With rVV10, we obtain for the molybdenum rhenium telluride MoReTe$_{4}$ (space group P$\bar{6}$m2) (at 3 GPa) a magnetic moment per atom of 0.10 μB/atom.
With DFT-PBE, we obtain for intermetallic Co$_{3}$Fe (space group Pm$\bar{3}$m) a magnetic moment per atom of 1.87 μB/atom.
With DFT-PBEsol, we obtain for L12 Fe3Pt (space group Pm-3m) a magnetic moment per atom of 2.09 μB/atom. In the lab, it shows a saturation moment per atom of 2.2 μB (Cu3Au (L1_2) type, ordered, extrapolated to 0 K, magnetization).
Calculations on intermetallic Cu$_{3}$Co (space group Fm$\bar{3}$m) (on the lattice of Cu3Al) with DFT-r2SCAN yield a magnetic moment per atom of 0.50 μB/atom.
Calculations on NiAs-type MnSb (space group P63/mmc) with RPBE yield a magnetic moment per atom of 1.59 μB/atom. When it is measured, the saturation moment per atom is 1.75 μB (NiAs type, extrapolated to 0 K).
With DFT-PBE, we obtain for the manganese gallium nitride Mn$_{3}$GaN (space group Pm$\bar{3}$m) (+5.4% shear strain between [110] and [001]) a magnetic moment per atom of 0.60 μB/atom.
With DFT-PBEsol, we obtain for the bismuth iron aluminum oxide Bi$_{2}$FeAlO$_{6}$ (space group C2/m) (at 8 GPa) (remark: doubtful) a magnetic moment per atom of 0.24 μB/atom.
With PBE+U, we obtain for Li$_{2}$Mn$_{3}$SeO$_{8}$ (space group R$\bar{3}$m) a magnetic moment per atom of 0.91 μB/atom.